First-principles data

| Formula | Symmetry | System | Method | Remark | Result |
|---|---|---|---|---|---|
| zinc-blende Si₀.₅Ge₀.₅ | - | silicon vacancy (V_{Si}), ordered phase of the alloy, minimum-energy defect configuration at each q | HSE | the spin is unsure; it may have changed its form; a charge isn't stable at this strain; not checked against measurements | E_v-referenced +1/0 charge-state transition energy at -2% biaxial strain in the (001) plane, most favourable orientation -0.337 eV |
| reaction PF₂(a) → PF(a) + F(a) on RhSi(011) in the MnP structure with Si termination (axes b < a < c) | - | - | harmonic transition-state theory on rev-vdW-DF2 | this method missed its lab check on barriers | log₁₀ of the forward rate constant k_f (s⁻¹) at 200 °C 10.0; log₁₀ of the forward rate constant k_f (s⁻¹) at 300 °C 10.5; log₁₀ of the forward rate constant k_f (s⁻¹) at 400 °C 10.8; 300 °C reverse rate constant per site at unit coverages, log10(k/s⁻¹) 0.7 |
| O vacancy in amorphous In–Ga–Zn–O with a cation ratio In:Ga:Zn of 4:1:1 | - | average of all samples | HISS + transition-state theory with r2SCAN prefactors | a learned potential made the glass; not checked against measurements | log10 of the defect diffusivity in cm²/s, charge +2, 100 °C -22.5; log10 of the defect diffusivity in cm²/s, charge +2, 200 °C -17.9; log10 of the defect diffusivity in cm²/s, charge +2, 300 °C -15.0; log10 of the defect diffusivity in cm²/s, charge +2, 400 °C -12.9 |
| NH₂ adsorbed on the Al/Ir termination of IrAl(110) | - | - | optB88-vdW//rev-vdW-DF2 | the same calculation in rev-vdW-DF2 missed its lab check | reaction energy of formation from gaseous NH₃ and gaseous H₂ -0.55 eV |
| two-atom system of uncharged Fe and Co in free space | - | lowest-lying state found, classical elastic scattering, repulsive part of the interaction, vs. relative kinetic energy | scalar-relativistic ωB97M-V | not checked against measurements | cross section for momentum transfer at an energy of 100 eV 2.96 Å²; cross section for momentum transfer at an energy of 300 eV 1.88 Å²; cross section for momentum transfer at an energy of 1000 eV 1.03 Å²; cross section for momentum transfer at an energy of 3000 eV 0.550 Å² |
| Cu in place of one Mo atom 4.6 Å below the Mo/Si-terminated tetragonal MoSi2(110) surface | - | - | rev-vdW-DF2 | - | Cu height above the topmost atoms of the clean surface -4.42 Å; Cu displacement from the ideal lattice site 0.14 Å; Cu–Si NN distance 2.58 Å; Cu–Mo NN distance 3.10 Å; q_Bader(Cu) -0.03 e; maximum displacement of the host atoms 0.07 Å |
| non-crystalline Si₃N₄ with 4.3 surface NH₂ and 4.3 surface NH per square nanometer | - | inhibitor layer of imidazole (bound by imidazole → C3H3N2* + H*, opening a bond of the surface), 1.16 nm² surface unit cell | HSE06-D3(BJ)//r2SCAN+rVV10 | r2SCAN+rVV10 missed its lab check on layers' densities and losses; one more molecule would fit; one patch of a glass that a learned potential made; sensitive to the site; the slab has a lower form; this layer may not form | saturation coverage, until sites run out or further molecules gain over 0.7 eV less than the first 1.7 molecules per nm² |
| C₂H₄* + O* → CH₂CH* + OH* on Ru(101̄1) | - | - | rev-vdW-DF2 | - | r(C···H) of the scissile bond in the transition structure 1.44 Å; transition-state H–O distance for the bond being formed 1.29 Å; absolute value of the transition-state imaginary frequency, frozen slab 1548 1/cm; net charge on the adsorbate at the saddle point (Bader partitioning) -1.06 e; zero-point energy correction to the forward activation energy -0.14 eV |
| a-HfO₂ (6.7 OH/nm²) | - | tricarbonyl(1,3-cyclohexadiene)ruthenium adsorbed, 1.19 nm² surface unit cell | HSE06-D3(BJ)//r2SCAN+rVV10 | not checked against measurements; one patch of a glass that a learned potential made | non-dissociative adsorption energy (negative if bound) -1.26 eV |
| gas-phase ion-pair formation e⁻ + Ir(C5Me5)(CO)2 → Ir(C5Me5)(CO)⁻ + CO⁺ + e⁻ | - | - | r2SCAN-D4//ωB97X-D3(BJ) | not checked against measurements | 0 K thermochemical limit for the reaction 15.52 eV |
| atomic N adsorbed on bare anatase TiO2(101) | - | θ = 0.86 nm⁻² | r2SCAN+rVV10 | - | shortest N(adsorbate)-Ti(surface) bond length 1.96 Å; shortest N(adsorbate)-O(surface) bond length 1.31 Å |
| N solute at the Σ9(114)[11̄0] STGB in fcc Cu | - | one segregated atom for every 1.08 nm² of boundary | r²SCAN | only its sign was checked against measurements; the fracture surfaces are metastable | Δ(2γ_int) per solute atom in the Rice-Wang model, solute in the as-cleaved position (negative = embrittling) -0.27 eV; solute-induced change in work of separation, without solute migration to a more stable surface site -0.04 J m-2 |
| AlFI₂(ads) → AlFI(ads) + I(ads) on CoAl(110) with mixed Al/Co termination | - | - | harmonic transition-state theory on optB88-vdW//rev-vdW-DF2 | the same calculation in rev-vdW-DF2 missed its lab check on barriers | log10 of the reactive sticking coefficient at 300 °C 0.0 |
| substitutional N at the O site in amorphous InGaZnO₄ | - | at an O site originally bonded to Ga at 1.88 Å, Zn at 2.06 Å, Ga at 2.15 Å, In at 2.18 Å | DD-PBE0 | a learned potential made the glass; not checked against measurements, and a related check on crystals missed; a single hole may be bound too weakly; one site in one model; may include the glass's own relaxation; includes a lasting rearrangement of the glass | U_eff 0.06 eV |
| amorphous In-Ga-Zn-O (In:Ga:Zn = 3:1:2) | - | In atom (bonded to 5 O; to 4 O without the defect; 3.44 Å from the defect) at interstitial H (charge +1; as a hydroxyl; nearest metals In at 2.5 Å, Zn at 2.5 Å, Zn at 2.5 Å, Ga at 2.7 Å and Ga at 3.0 Å) | r²SCAN | such values missed their lab check, which had only other elements; a learned potential made the glass | ¹¹⁵In C_Q 167 MHz; asymmetry parameter of the nuclear quadrupole interaction 0.85 |
| polar dissociation of an isolated SeO₂(OH) molecule to SeO₂⁺ and OH⁻ by electron impact | - | - | PBE0-D3(BJ)//ωB97X-D3(BJ) | not checked against measurements | 0 K thermochemical limit for the reaction 11.12 eV |
| orthorhombic disilicon dinitride oxide | Cmc2₁ | boron incorporated on the silicon sublattice complexed with a nitrogen-on-oxygen antisite (B_{Si}–N_{O}), defect charge of +2 | r²SCAN | such values missed their lab check; the ground state's spin is unsure; the frozen core may make Si's shifts 10 to 20% too large | silicon 2p initial-state core-level shift (CLS) in binding energy with respect to the pristine crystal, for the one atom with the lower value among 2 inequivalent types 3.1 Å from the center of the defect 1.23 eV; initial-state Si 2p core-level binding energy shift relative to the pristine crystal for an atom 3.1 Å from the defect center (higher value of 2 inequivalent site types at that distance) 1.90 eV; initial-state chemical shift of the silicon 2p binding energy, referenced to the perfect host, for the atom with the 3rd highest value among 3 distinct kinds located 3.2 Å from the centre of the defect 1.24 eV; Si 2p BE(defective) − BE(pristine), initial state only, single atom, 2nd highest value of 3 kinds of site at 3.2 Å from the defect centre 1.41 eV; Si 2p binding energy shift from the defect-free crystal in the initial-state approximation, for one atom 3.2 Å from the defect centre (highest value of 3 site types at this distance) 1.57 eV; ΔE_B(Si 2p) w.r.t. perfect bulk (initial-state approx., 1 atom, 3.4 Å from defect center) 1.00 eV |
| tetragonal copper dialuminide | I4/mcm | freestanding nanowire (growth direction [110], diameter 0.8 nm), 30 atoms/cell, cell formula Al₂₀Cu₁₀, 300 K, I ∥ wire axis | RPBE on rescaled r2SCAN geometries | not checked against measurements | conductance in the ballistic limit (Fermi energy shifted by -0.2 eV) 3.58 G₀; conductance in the ballistic limit (Fermi energy shifted by -0.1 eV) 4.72 G₀; conductance in the ballistic limit (Fermi energy shifted by +0.1 eV) 3.07 G₀; conductance in the ballistic limit (Fermi energy shifted by +0.2 eV) 3.11 G₀ |
| gaseous Sn(OH)3⁺ | - | singlet, cation of: trihydroxotin | ωB97X-D3(BJ) | - | net Hirshfeld charge on the Sn atom 1.15 e; net charge of each hydroxo group from Hirshfeld population analysis -0.05 e |
| tetragonal niobium trialuminide | I4/mmm | cleavage fracture on (001) planes, D022 structure, cut between atomic planes 2.14 Å apart, with Al outermost on one side and Nb and Al on the other | RPBE on rescaled r2SCAN geometries | not checked against measurements | rigid W_sep (both faces together, unrelaxed) 4.01 J m-2; σ_max of the rigid traction–separation curve (estimated at the r²SCAN peak position) 26.3 GPa |
| the gas-phase dissociative electron attachment e⁻ + TaOBr2 → TaOBr⁻ + Br | - | - | ωB97M-V//ωB97X-D3(BJ) | not checked against measurements; includes a large, rough spin-orbit shift | 0 K thermochemical limit for the reaction 2.57 eV |
| reaction TiNF* + H* → TiN* + HF* on N/Ti-terminated TiN(100) | - | - | rev-vdW-DF2 | this method missed its lab check; freeing the products takes more than this barrier; a reactant or product has no intact minimum | activation energy relative to the separately adsorbed reactants 1.87 eV |
| reaction Sc(Me-amd)2* + H* → Sc(Me-amd)* + HMe-amd* on Al/Sc-terminated Al3Sc(111) | - | HMe-amd: N,N'-dimethylacetamidine, Me-amd: N,N'-dimethylacetamidinate | harmonic transition-state theory on rev-vdW-DF2 | this method missed its lab check on barriers | log10 of the forward rate constant in s⁻¹ at 200 °C, per site at unit coverages -9.7; log10 of the forward rate constant in s⁻¹ at 300 °C, per site at unit coverages -5.8; log10 of the forward rate constant in s⁻¹ at 400 °C, per site at unit coverages -3.1; 300 °C reverse rate constant per site at unit coverages, log10(k/s⁻¹) 6.5 |
| Cl-doped Σ3 (112)[11̄0] symmetric tilt grain boundary of fcc Rh | - | substitutional (Rh replaced), solute loading 1.41 atoms per nm² | PBEsol + Landauer transport | the same calculation in r2SCAN missed its lab check on pure metals' clean boundaries; may not be converged | increase in resistance-area product over the clean boundary 0.049 fΩ m²; resistance–area product (RA) 0.434 fΩ m²; average probability of electron reflection 49.9 %; Landauer conductance per unit cross-sectional area 1.150 ×10¹⁵ S/m² |